Within r²SCAN+rVV10, YIr2(110) [Fd-3m]/Sb2S3(101) [Pnma], coincidence cell 2 (remark: this method failed a lab check: work of separation) is found to have a work of separation of 2.30 J/m².